Task: estimate the r2SCAN+rVV10 result for HfAuAl in P6̄m2.
Answer: volume 17.8 Å³ per atom

Q: What does PET-OMAD-S+D3(BJ) (machine-learned potential) give for Cu₂InGaSe₄ in I4̄?
A: The volume is 22.0 Å³ per atom.

Q: What does PET-OMAD-S (machine-learned potential) give for LaTiSi₃ in P6₃/mmc?
A: The shear modulus (Hill average) is 62.69 GPa, the Young's modulus (Hill average) is 156.7 GPa, the elastic constant C11 is 213.9 GPa, the elastic constant C12 is 79.12 GPa, the elastic constant C13 is 46.31 GPa and the elastic constant C33 is 177.8 GPa.

Task: estimate the r2SCAN+D3(BJ)-ATM+SOC result for CsCaP in P4/nmm (under 2 GPa).
Answer: volume 32.0 Å³ per atom